Calculated properties

Task: estimate the hybrid DFT (HSE06) result for Be2PN3 [Cc].
Answer: formation energy -1.09 eV per atom

Task: estimate the DFT (r2SCAN) result for Ba5Y3Zn3TaO15 [P63mc].
Answer: formation energy -2.95 eV per atom

Task: estimate the DFT (r2SCAN) result for orthorhombic BaPd4Sb4 [Cmc2_1] (no spin).
Answer: formation energy -0.55 eV per atom

Q: What does DFT (r2SCAN) give for cubic TmHO [P-43m]?
A: The formation energy is -2.52 eV per atom.

Task: estimate the DFT (r2SCAN) result for orthorhombic PdBr2 [Pnnm].
Answer: formation energy -0.41 eV per atom
Experimentally, it has a formation enthalpy of -104 kJ/mol, or -0.359 eV/atom (PdCl2 type).

Task: estimate the DFT (r2SCAN) result for tetragonal Mn3Ni2Zn [P4/mmm].
Answer: formation energy -0.23 eV per atom

Q: What does rev-vdW-DF2 give for Li2MgF4 [R-3m]?
A: The formation energy is -3.26 eV per atom.

Task: estimate the DFT (r2SCAN) result for rhombohedral Ca2Y3In3Te8 [R-3m].
Answer: formation energy -1.33 eV per atom

Q: What does DFT (r2SCAN) give for tetragonal PdS [P4_2/mmc]?
A: The formation energy is -0.46 eV per atom.
In experiments on PdS (P42/m), the formation enthalpy is -75 kJ/mol.

Q: What does r2SCAN+rVV10 give for monoclinic TiNb2O [C2]?
A: The formation energy is -1.38 eV per atom.

Task: estimate the DFT (r2SCAN) result for tetragonal PdBi2 [I4/mmm].
Answer: formation energy -0.15 eV per atom

Task: estimate the r2SCAN+rVV10 result for tetragonal Lu5Sn3O [I4/mcm].
Answer: formation energy -1.36 eV per atom